* Sc₈C₅ (C2/m), Hf at the Sc position (site 2 of 3), sublattice concentration 1/16: GGA-PBEsol density of states N(E) averaged over approximately EF ± 0.4 eV 0.665 states/eV per atom
* Ca₈As₅P (I4̄), neutral As self-interstitial, supercell of 28 atoms: GGA-PBEsol density of states N(E) averaged over approximately EF ± 0.4 eV 0.273 states/eV per atom
* V₂W (P6₃/mmc), neutral vacancy on the vanadium sublattice (site 2 of 2), supercell of 36 atoms: r2SCAN+D3(BJ) density of states N(E) averaged over approximately EF ± 0.4 eV 0.762 states/eV per atom
* PdBiS (P213): rMS-RPBEl density of states N(E) averaged over approximately EF ± 0.4 eV 0.409 states/eV per atom
* Y₄InGa₃Al₈ (I4/mmm): r²SCAN density of states N(E) averaged over approximately EF ± 0.4 eV 0.319 states/eV per atom, enthalpy of mixing ΔH_mix from the P4/mmm end members YGaAl₂ and YInAl₂ 3.033 meV per atom
* VPt₃S₈ (P3̄m1), Rh at the Pt position (site 1 of 2), sublattice concentration 1/9: LDA density of states N(E) averaged over approximately EF ± 0.4 eV 0.352 states/eV per atom, spin polarization near EF 47.53 %, net spin magnetisation per cell 3.367 μ_B, largest single-site spin moment (m_max) 1.181 μ_B
* LaScNi4 (F-43m): HSE density of states N(E) averaged over approximately EF ± 0.4 eV 0.371 states/eV per atom
* MgCo (Fd-3m), neutral Co vacancy (site 1 of 2), 24-atom cell: LDA density of states N(E) averaged over approximately EF ± 0.4 eV 1.103 states/eV per atom, spin polarization near EF -47.01 %, net spin magnetisation per cell 12.26 μ_B, largest single-site spin moment (m_max) 1.372 μ_B
* TaMoSe3Te (Pmm2), Fe substituting for Mo (next to 4 Se and 2 Te), 25% Fe: HSE density of states N(E) averaged over approximately EF ± 0.4 eV 0.376 states/eV per atom
* Hf₂TaNbGe₂ (Immm): GGA-PBEsol density of states N(E) averaged over approximately EF ± 0.4 eV 0.472 states/eV per atom
* double perovskite Ba₂CdReO₆, K at the Ba position, sublattice concentration 1/8: GGA-PBEsol density of states N(E) averaged over approximately EF ± 0.4 eV 0.461 states/eV per atom
* MnRhSb (F4̄3m): PBEsol+SOC density of states N(E) averaged over approximately EF ± 0.4 eV 0.614 states/eV per atom, largest single-site spin moment (m_max) 3.383 μ_B, largest absolute orbital contribution to an atom's magnetic moment 0.030 μ_B
* Y₂Pt₆P (C2/m), S at the P position, 25% S doping: revTPSS density of states N(E) averaged over approximately EF ± 0.4 eV 0.403 states/eV per atom
* VTe2 (P-3m1): BEEF-vdW density of states N(E) averaged over approximately EF ± 0.4 eV 0.849 states/eV per atom, spin polarization near EF 67.55 %, largest single-site spin moment (m_max) 1.410 μ_B
* Ni₄AlGe (Pmc2₁): HISS density of states N(E) averaged over approximately EF ± 0.4 eV 0.260 states/eV per atom
* Y₄AlCl₅ (P1̄): HSE density of states N(E) averaged over approximately EF ± 0.4 eV 0.256 states/eV per atom